## monoclinic Mo2As3 in C2/m, crystal structure from r²SCAN, cell edges b, c, a in order of increasing length
r²SCAN + SOC + Boltzmann transport with a constant mean free path results
remark: not checked against measurements
transverse orbital magnetoresistance Δρ/ρ (averaged over three axes, with field times mean free path at 100 T nm): 2.2 %
transverse orbital magnetoresistance Δρ/ρ (averaged over three axes, with field times mean free path at 1000 T nm): 73 %
longitudinal orbital magnetoresistance Δρ/ρ (averaged over three axes, with field times mean free path at 100 T nm): 1.0 %
longitudinal orbital magnetoresistance Δρ/ρ (averaged over three axes, with field times mean free path at 1000 T nm): 26 %